First-principles data

| crystal | space group | system | theory | result | expt. |
|---|---|---|---|---|---|
| orthorhombic Mn2NiHgAl4 | Pmmm | - | PET-OMat-S (machine-learned potential) | frequency of the lowest Γ-point optical mode (negative values denote imaginary frequencies) 45.32 cm^-1 | - |
| orthorhombic PbGe7 | Pmm2 | - | MACE-MPA-0 (machine-learned potential) | frequency of the lowest Γ-point optical mode (negative values denote imaginary frequencies) 34.88 cm^-1 | - |
| Ti2HfTa2Si5 | R3m | - | PET-OMAD-S (machine-learned potential) | frequency of the lowest Γ-point optical mode (negative values denote imaginary frequencies) 72.19 cm^-1 | - |
| cubic AuSiAs | F-43m | on the lattice of NiSiAs | GGA-PBE | frequency of the lowest Γ-point optical mode (negative values denote imaginary frequencies) 235.7 cm^-1 | - |
| 3R-tungsten disulfide | - | at 4.5 GPa | PBE+D3(BJ) | frequency of the lowest Γ-point optical mode (negative values denote imaginary frequencies) 305.8 cm^-1; ⟨ε_∞⟩ 12.94 | WS2 (3R, R3m) at ambient pressure: electronic permittivity = 19 (in the basal plane, 298 K, derived from reflectance at 0.83 um) |
| hexagonal GaP (gallium phosphide) | P63mc | on the lattice of GaAs | PET-OMat-S+D3(BJ) (machine-learned potential) | frequency of the lowest Γ-point optical mode (negative values denote imaginary frequencies) 81.10 cm^-1 | - |
| monoclinic LiAu7O4 | C2/m | - | MACE-MPA-0 (machine-learned potential) | frequency of the lowest Γ-point optical mode (negative values denote imaginary frequencies) 24.73 cm^-1 | - |
| trigonal CdHgS2 | P3m1 | +0.75% biaxial strain in the (0001) plane | Stillinger-Weber (force field) | frequency of the lowest Γ-point optical mode (negative values denote imaginary frequencies) 74.28 cm^-1 | - |
| Pb2CdTe3 | P-3m1 | - | GGA-PBE | frequency of the lowest Γ-point optical mode (negative values denote imaginary frequencies) 29.38 cm^-1 | - |
| hexagonal CsBa2AsCl2 | P-6m2 | +1.5% uniaxial strain along [11-20] | MACE-MPA-0 (machine-learned potential) | frequency of the lowest Γ-point optical mode (negative values denote imaginary frequencies) 29.96 cm^-1 | - |
| rhombohedral MnCo3Ni | R3m | - | MEAM (force field) | frequency of the lowest Γ-point optical mode (negative values denote imaginary frequencies) 83.85 cm^-1 | - |
| tetragonal HfTaC2 | P4/mmm | at 15 GPa | PET-OMAD-S (machine-learned potential) | frequency of the lowest Γ-point optical mode (negative values denote imaginary frequencies) 162.1 cm^-1 | - |